First-principles data

## Cs2CrBr2Cl4 [Fmmm, no. 69]
r2SCAN+U+rVV10 results
electrons per atom (filled shells, Cl 3p): 5.5
band centre from the Fermi level (filled shells, Cl 3p): -1.56 eV